Crystal & Space group & Case & Functional & Remark & Result \\
\hline
the reaction MoI2* → MoI* + I* on Mo(321) & - & - & harmonic transition-state theory on RPBE//rev-vdW-DF2 & DFT didn't follow the whole path & lg(k_fwd/s⁻¹) at 200 °C 9.5; lg(k_fwd/s⁻¹) at 300 °C 10.0; lg(k_fwd/s⁻¹) at 400 °C 10.3; log10(k_rev/s⁻¹) at 300 °C, per site at unit coverages 10.0 \\
YAl3N4 & Cm & Mg_Y center, ordered phase of the alloy & DD-RSH-CAM & this method missed its lab check on levels & E_ZPL (electron capture, initial charge 0) 2.83 eV; reorganization energy for electron capture by the q = 0 defect 0.88 eV; mean phonon energy ħω for electron capture at q = 0 67 meV; lower bound on the HR factor for electron capture at charge 0 13.1; classical energy barrier to non-radiative electron capture by the defect in charge state 0 1.08 eV; luminescence band maximum for radiative capture of an electron by the defect with charge 0 1.95 eV \\
unsupported 8-cation-layer (101) slab cleaved from ferroelectric o-HfO2 (Pca21) & - & polar axis c, with 1 × (O²⁻ added on the positive face and O²⁻ taken off on the negative face) per 36 Å² cell & PBEsol on r2SCAN+rVV10 geometries & not checked against measurements; includes the effect of the field from its faces' net charge & surface excess energy per unit area relative to the parent crystal, averaged over both sides 1.847 J/m2; excess energy over the monoclinic bulk crystal (space group P21/c) 584.4 meV per cation; reaction energy ΔEr for placing charges on the bare slab's two surfaces (per pair, exothermic if negative) -0.559 eV \\
dissociation of Mo(NH2)I3* into MoI3* and NH2* on Mo/N-terminated β-Mo2N(001) & - & - & harmonic transition-state theory on RPBE//rev-vdW-DF2 & the program warned about an electronic state; further bonds break past the saddle & log10(k_rev/s⁻¹) at 300 °C, per site at unit coverages 10.5 \\